Simulation summary

According to SevenNet-0 (machine-learned potential), Sc3Se2S (Immm, no. 71) has a formation enthalpy of -1.72 eV atom⁻¹.
According to LDA, BSi2P (I-42d, no. 122) has a formation enthalpy of -0.18 eV atom⁻¹.
At the r2SCAN+rVV10 level, LaNiGeN (P4/nmm) shows a formation enthalpy of -1.02 eV atom⁻¹.
According to r2SCAN, CaY2O4 (Fd-3m, no. 227) has a formation enthalpy of -3.64 eV atom⁻¹.
According to MS2, InAl3P2Sb2 (C2, no. 5) (remark: doubtful: it includes the strain energy of another functional's geometry) has a formation enthalpy of -0.39 eV atom⁻¹.
At the MACE-MPA-0 (machine-learned potential) level, Fe2Pt2Ni3 (C2/m, no. 12) shows a formation enthalpy of -0.14 eV atom⁻¹.
At the r2SCAN+SOC level, Ta2Mo3 (R-3m) shows a formation enthalpy of -0.19 eV atom⁻¹.
According to r2SCAN, Mg2Ni4C (I41/amd) has a formation enthalpy of -0.15 eV atom⁻¹.
According to r2SCAN, MgHgPbSiP4 (I-4, no. 82) has a formation enthalpy of -0.18 eV atom⁻¹.
According to rev-vdW-DF2, W2V2S2Te5Se (Cm, no. 8) has a formation enthalpy of -0.40 eV atom⁻¹.
At the r2SCAN level, LiAlSnSe4 (Imma, no. 74) shows a formation enthalpy of -0.87 eV atom⁻¹.
At the PBEsol level, Fe3Al2Si (P6_3/mmc, no. 194) shows a formation enthalpy of -0.40 eV atom⁻¹.